Simulation summary

Pb₆SSeTe₄ [Cmmm]
functional: PBE
remark: doubtful: the gap is so narrow that the bands may be inverted
harmonic mean of the directional hole effective masses: 0.113 m_0